Computed values

A Zn atom (bonded to 4 O; 2.19 Å from the defect) at interstitial H (charge -1; as a hydroxyl; nearest metals Zn at 2.2 Å, In at 2.6 Å, Ga at 2.6 Å, In at 2.7 Å and In at 2.8 Å) in a-InGaZnO$_{4}$ cooled at a rate of 3 × 10¹² K/s was studied in HSE06 on r²SCAN geometries (remark: such values missed their lab check; a learned potential made the glass; metals trap two of the electrons, and in HSE06 such forms are almost never as stable as charge +1; includes a lasting rearrangement of the glass), where its quadrupole coupling C_Q of ⁶⁷Zn equals 20.2 MHz.